First-principles data

r2SCAN+rVV10 run on amorphous SiBCN containing 8 atomic percent hydrogen (modeled as Si28B24N54C8H10), reaction Si-C + H2 → Si-H + H-C of one molecule with one Si-C bond, at one 1.96 Å bond picked as typical, with the attacked Si bonded to 3 N and 1 C, and the leaving C to 1 B and 3 Si at angles of 80°, 108° and 134° to the bond, at the transition state (remark: the glass is a bond-switching model; other bonds change too) finished: imaginary wavenumber with the rest of the glass held still = 378 cm-1, distance from the attacked Si to the leaving C = 2.33 Å, distance from the attacked Si to the molecule's attacking H = 1.71 Å, distance from the molecule's attacking H to the transferred H = 0.85 Å, distance from the leaving C to the transferred H = 1.55 Å
DD-PBE0 on HSE06 geometries run on m-zirconia, native Zr interstitial, charge -1, spin 1/2, about C1 symmetry, nucleus: Zr with 7 O at 2.14 to 2.31 Å and 1 Zr at 2.67 Å, with the most spin (remark: hardly checked against measurements for such a metal; much of the isotropic part may be the PAW potential's error; the isotropic part is numerically unsure by about 3 MHz; the orbital term is left out, and may be large; the isotropic part lacks core polarization) finished: isotropic ⁹¹Zr hyperfine coupling a = -2.03 MHz
HSE06 run on alpha-quartz silica, C-on-O substitution, net spin 1 μB at charge +1 and 2 μB at charge 0, in a metastable form at charge 0 (remark: one charge is never the lowest (negative U)) finished: mass-weighted displacement ΔQ between the charge states (+1/0) = 10.72 amu^½ Å, largest displacement of an atom between the charge states (+1/0) = 0.83 Å
rev-vdW-DF2 run on inward diffusive transport of boron at the stepped (321)-oriented Mo surface, 1.8 B atoms/nm², from its most stable site up to 2.15 Å deep to that 2.15 to 4.3 Å deep (remark: not checked against measurements) finished: overall barrier (without zero-point energy) = 1.93 eV, zero-point correction to the barrier = -0.03 eV, rate prefactor (300 °C) = 8.9e+12 s⁻¹
ωB97X-D3(BJ) run on gaseous Ta(NMe2)4⁺, singlet, cation of: tetrakis(dimethylamido)tantalum finished: zero-point energy = 9.000 eV
r2SCAN ΔSCF on r2SCAN+rVV10 geometries run on pristine AlN (10-10) facet, surface Al atom (bonded to 3 N, and to N of the adsorbate; level with the adsorbate-free surface's top heavy atom; one of 3 alike) beside the adsorbed product of the step Hf(NMe2)4 → Hf(NMe2)3* + NMe2*, coverage 1.08 per nm² (remark: its lab check passed, but had no case like this; its calibration, in a metal, may not carry over; the product may have lower forms) finished: core-level Al 2p3/2 binding energy (from the vacuum level of the adsorbate-free surface, calibrated to one measured line) = 77.95 eV
r2SCAN+rVV10//rev-vdW-DF2 run on reaction Ir(C2H4)2Cp(g) + 49/4 O2(g) → Ir(s) + 9 CO2(g) + 13/2 H2O(g) (remark: this method missed its lab check, putting depositions too far uphill) finished: electronic reaction energy = -51.88 eV, reaction free energy with each gas at 1 bar (200 °C) = -52.74 eV, reaction free energy with each gas at 1 bar (300 °C) = -53.00 eV, reaction free energy with each gas at 1 bar (400 °C) = -53.26 eV
r2SCAN+rVV10 on r2SCAN geometries run on Cu interstitial in a-TiO2, mean over cells' lowest sites (remark: not checked against measurements; a learned potential made the glass) finished: transition level above valence band (+2/+1) = 1.86 eV
ωB97M-V//ωB97X-D3(BJ) run on gas-phase dissociation Ru(chd)(CO)⁻ → Ru(CO)⁻ + chd, chd: 1,3-cyclohexadiene (remark: not checked against measurements) finished: dissociation energy at 0 K = 2.27 eV
PBEsol run on polar orthorhombic (Pca21) Hf0.5Zr0.5O2 with Al on 6.25% of the cation sites and compensating vacancies on 1.56% of the O sites, (111) film at -1% biaxial strain, one quasi-random Hf15Zr15Al2O63 cell, uniform polarization reversal through the tetragonal structure (remark: the same calculation in r2SCAN+rVV10 missed its lab check; the tetragonal structure is distorted; real films switch at far lower fields) finished: intrinsic coercive field from the path's steepest slope (forward) = 11.8 MV/cm, intrinsic coercive field from the path's steepest slope (backward) = 4.6 MV/cm
HSE06 on r2SCAN+rVV10 geometries run on a free-standing (100) film of 6 cation layers cut from monoclinic (P21/c) HfO2, with 1 × (O replaced by 2 Cl) on each face per 27 Å² cell (remark: this method missed its lab check; the k-mesh can miss a band edge) finished: ionisation energy (from the bulk band edge, mean of both faces) = 9.36 eV
r2SCAN + T-matrix and Boltzmann transport run on zinc-blende InP (F-43m), Na on In's site, charge -2, no free-carrier scattering, 1e20 defects/cm³ (remark: this method missed its lab check on dopants that give free carriers; the defect's scattering is probably a little low) finished: lattice thermal conductivity at 200 K = 26.0 W/(m K), lattice thermal conductivity at 400 K = 15.5 W/(m K), lattice thermal conductivity at 600 K = 11.2 W/(m K)
PBE0-D3(BJ)//ωB97X-D3(BJ) run on gas-phase dissociative ionization e⁻ + InMe(iPr) → InMe⁺ + iPr + 2 e⁻ (remark: not checked against measurements) finished: thermochemical threshold energy at 0 K = 7.98 eV
LDA run on In-doped wurtzite AlN with In on 8.33% of cation sites, (0001) film at -2% biaxial strain, one quasi-random Al44In4N48 cell, single domain (remark: the same calculation in r2SCAN+rVV10 missed its lab check) finished: piezoelectric constant d33,f of a clamped film (along its normal) = 2.89 pm/V
transition-state theory on optB88-vdW//r2SCAN+rVV10 (no better than guessing on published processes) run on bare W(110) surface versus an amorphous Si3N4 surface with 4.3 NH2 per nm² and 4.3 NH per nm², initial uptake of (diisopropylamino)silane after the inhibitor (dimethylamino)trimethylsilane (100 Pa; a layer with a one-molecule gap in each cell wherever it stays), precursor at 10 Pa (remark: r2SCAN+rVV10 missed its lab check on sticking probabilities; first steps on ideal surfaces, not a film's selectivity; one patch of a glass that a learned potential made; the slab has a lower form; this approach missed its lab check on selectivity; uptake on Si3N4 may be too low; uptake on W(110) may be too high) finished: log10 of the uptake rate on W(110) over that on Si3N4 (150 °C) = 11.4, log10 of the uptake rate on W(110) over that on Si3N4 (250 °C) = 10.4, log10 of the uptake rate on W(110) over that on Si3N4 (350 °C) = 9.8
harmonic transition-state theory on RPBE//rev-vdW-DF2 run on elementary step Al(CH3)2BrCl* + TiBr3* → Ti(CH3)Br3* + Al(CH3)BrCl* on the Al-terminated (110) surface of γ-TiAl (remark: only an estimate, as no saddle converged; further bonds break past the saddle) finished: log10 of the backward rate constant in s⁻¹ (300 °C, per site at unit coverages) = 1.1
r2SCAN run on O vacancy in the vicinity of the a-In2O3/a-HfO2 interface, 0.3 Å into the amorphous In2O3 from interface 2, total charge 0, reaction: the O vacancy + H2 → 2 H on its cations (remark: one path at one site in one model; an end point may not be fully relaxed; not checked against measurements) finished: energy of the transition state relative to the neutral site alone and H2 in the gas = 0.98 eV, energy of the final state relative to the neutral site alone and H2 in the gas = 0.20 eV
detailed balance with unit sticking on optB88-vdW//rev-vdW-DF2 run on Al(CH3CH(CH2)CH3)Cl2 adsorbed on Al/Ni-terminated NiAl(110) (remark: the same calculation in rev-vdW-DF2 missed its lab check on binding energies) finished: log10 of the desorption rate constant in s⁻¹ (200 °C) = -1.3, log10 of the desorption rate constant in s⁻¹ (300 °C) = 2.1, log10 of the desorption rate constant in s⁻¹ (400 °C) = 4.4
RPBE run on the Σ19 (331)[1-10] symmetric tilt grain boundary in CsCl-type IrAl (remark: not checked against measurements) finished: grain boundary energy = 1.403 J/m²
PBE0-D3(BJ)/SMD//B3LYP-D4 run on silicon–oxygen bond rupture by HF2⁻ together with NH4⁺ in water for the Si(OSiH3)2(CH3)–OSiH3 cluster representing a low-k organosilicate, 3 further explicit waters, etchant at 1 mol/L, its parts already together, associative path (remark: this method missed its lab check) finished: Gibbs energy barrier at 25 °C (largest rise from the reactants or any minimum reached first) = 71.5 kJ/mol, log10 of the Eyring rate per bond in s⁻¹ (25 °C, 1 mol/L of preassociated etchant) = 0.3
r2SCAN run on PdTeI (#131) (remark: without dispersion, so weakly bound layers or chains may lie too far apart) finished: lattice constant a = 7.988 Å, lattice constant c = 5.711 Å
optB88-vdW//rev-vdW-DF2 run on elementary step N2H4* → NH2NH* + H* on Cl-covered Rh(111) with 6.0 preadsorbed Cl atoms per nm², 1.01 nm² cell (remark: the same calculation in rev-vdW-DF2 missed its lab check on clean surfaces' barriers; any barrier to entering the layer is left out) finished: energy of the transition state relative to the gas-phase reactant = -0.55 eV
rev-vdW-DF2//r2SCAN+rVV10 run on TiN(100) (clean surface), reaction Ru(EtCp)(dmpd) → Ru(EtCp)* + dmpd* (Ru(EtCp)(dmpd) = (2,4-dimethylpentadienyl)(ethylcyclopentadienyl)ruthenium) at a full inhibitor layer of acetic acid (bound by AcOH → C2H3O2* + ½ H2; 5.6 per nm²), less one molecule per cell,, 1.78 nm² cell (remark: not checked against measurements; a product has no bond to the surface, and might desorb) finished: reaction energy (from the separated reactants to the adsorbed products) = 0.71 eV
transition-state theory with Eckart tunneling on ωB97M-V//ωB97X-D3(BJ) run on gas-phase reaction HfCp2Cl2 + Si(NH2)4 → Hf(NHSi(NH2)3)CpCl2 + CpH, second reactant: a molecular model of an amino group; surface modeled: silicon nitride (remark: not checked against measurements; another of the model's groups binds in the highest saddle, which may lie too low) finished: log10 of the reaction probability per collision (100 °C, high-pressure limit) = -16.7, log10 of the reaction probability per collision (200 °C, high-pressure limit) = -14.8, log10 of the reaction probability per collision (300 °C, high-pressure limit) = -13.4, log10 of the reaction probability per collision (400 °C, high-pressure limit) = -12.5